DFT results

rev-vdW-DF2 run on bare Al(111) surface, ordered monolayer of the alkyne C10H18 (R-C≡CH → RCC* + ½ H2, R = octyl), coverage 3.63 molecules nm⁻², 1 per surface cell (remark: not checked against measurements; a thicker slab binds a little more weakly) finished: per-molecule reaction energy ΔEr (from the uncoated surface and gaseous reactant, ΔEr < 0 favorable) = -1.13 eV, ΔE_rxn per unit area (vs uncoated surface + gas, negative if exothermic) = -4.1 eV/nm²